DFT results

compound, symmetry, case, functional, remark, result
rock-salt TmSb, -, free holes, r2SCAN with spin–orbit coupling, "The undoped crystal's own electrons and holes change the coefficient by 10 μV/K or more up to 10²¹ per cm³ at 300 K, up to 10²¹ at 600 K and up to 10²¹ at 900 K, and the second set's often at heavier doping and lower temperature too. Those values, of which some even have their sign reversed, hang on the overlap, and on giving electrons and holes the same relaxation time. r2SCAN can close a real gap. In the DFT code and without spin-orbit coupling, HSE06 gives these bands no gap", thermopower S with 1e+18 carriers/cm³ at 900 K -18 μV K⁻¹; thermopower S with 1e+19 carriers/cm³ at 900 K -18 μV K⁻¹; thermopower S with 1e+20 carriers/cm³ at 900 K -17 μV K⁻¹; thermopower S with 1e+21 carriers/cm³ at 900 K 7 μV K⁻¹
CsTi3O(PO4)(P2O7)2, Cm, -, r²SCAN, -, refractive index with the optical electric field at polar angle 29° from the z-axis and azimuthal angle 180° from the x-axis 1.777; refractive index with the optical electric field at polar angle 61° from the z-axis and azimuthal angle 0° from the x-axis 1.791; nb 1.801
Sr2Nb2O7, C2/m, electrons, r2SCAN with spin–orbit coupling, -, thermopower S with 1e+18 carriers/cm³ at 600 K -769 μV K⁻¹; thermopower S with 1e+19 carriers/cm³ at 600 K -571 μV K⁻¹; thermopower S with 1e+20 carriers/cm³ at 600 K -372 μV K⁻¹; thermopower S with 1e+21 carriers/cm³ at 600 K -167 μV K⁻¹
orthorhombic PdPtS2, No. 53, temp. 300 K, r²SCAN, -, κL 41 W m⁻¹ K⁻¹; κL (isotopically pure) 43 W m⁻¹ K⁻¹; lattice thermal conductivity including grain-boundary scattering (100 nm grains) 16 W m⁻¹ K⁻¹; thermal diffusivity due to phonons 21 mm²/s; constant-volume heat capacity 1.93 MJ/(m³ K); mode-heat-capacity-weighted average anharmonic linewidth as a percentage of frequency 0.31
trigonal Mg2ZnO3, No. 164, -, r²SCAN, -, optical dielectric constant 3.46; ionic contribution to the dielectric constant 10.1; n 1.86; birefringence 0.018; below-gap reflectance 0.090; electronic polarizability 6.09 Å³ per formula unit
verbeekite (PdSe2), -, -, r2SCAN with spin–orbit coupling, "The undoped crystal's own electrons and holes change the coefficient by 10 μV/K or more up to 10¹⁹ per cm³ at 300 K, up to 10²⁰ at 600 K and up to 10²¹ at 900 K, and the second set's often at heavier doping and lower temperature too. Those values, of which some even have their sign reversed, hang on the gap, and on giving electrons and holes the same relaxation time. r2SCAN usually makes a gap too narrow. HSE06 gives these bands a gap of 0.71 eV", smallest eigenvalue of the σ/τ tensor at zero doping and 300 K 0.12 ×10¹⁸ per Ω m s; smallest eigenvalue of the σ/τ tensor at zero doping and 600 K 1.8 ×10¹⁸ per Ω m s; smallest eigenvalue of the σ/τ tensor at zero doping and 900 K 6.0 ×10¹⁸ per Ω m s
La4Bi2O9, P1, electrons, r2SCAN with spin–orbit coupling, -, maximum PF/τ at 300 K 4.9 ×10¹⁰ W/(m K² s); maximum PF/τ at 600 K 9.5 ×10¹⁰ W/(m K² s); maximum PF/τ at 900 K 12 ×10¹⁰ W/(m K² s)
monoclinic Ba2Nb6O15(TeO3)2, No. 12, conduction electrons, HSE06 with spin–orbit coupling, -, thermopower S with 1e+18 carriers/cm³ at 600 K -727 μV K⁻¹; thermopower S with 1e+19 carriers/cm³ at 600 K -529 μV K⁻¹; thermopower S with 1e+20 carriers/cm³ at 600 K -334 μV K⁻¹; thermopower S with 1e+21 carriers/cm³ at 600 K -148 μV K⁻¹